According to AM05, TiNiIrSn (I-4m2) has a net magnetization of 0.2 Bohr magnetons per atom.